DFT results

crystal & theory & remark & atomic adsorption energy at the ascending step edge, relative to the free atom (negative if bound) [eV] \\
\hline
a single Cu adatom at a close-packed step, with Mn in every second site of its edge, of Cu(100) & DFT (PBEsol) & the same calculation in r2SCAN+rVV10 missed its lab check on metal adatoms; the added element's arrangement is assumed & -3.873 \\